{"formula": "a free-standing (110) film of 6 cation layers cut from rutile (P42/mnm) TiO2", "case": "2×1 cell, bare, doped with 1 Ba for Ti and 1 O vacancy per 38 Å² cell, dopants in the outermost cation layer", "xc": "LDA on r²SCAN+rVV10 geometries", "remark": "the same calculation in r2SCAN+rVV10 missed its lab check", "barium segregation energy from the film interior, negative if favorable [eV per Ba]": -1.731}